Task: estimate the PW91 result for Cu3Rh (space group R-3m) (on the lattice of Ru3Rh).
Answer: density of states within about 0.2 eV of the Fermi level 0.758 states/eV per atom and mean Fermi velocity 3.996 10⁵ m/s

Task: estimate the LDA result for Sr₂TiRuO₆ (space group #123).
Answer: density of states within about 0.2 eV of the Fermi level 0.389 states/eV per atom and largest spin moment on one atom 0.000 μB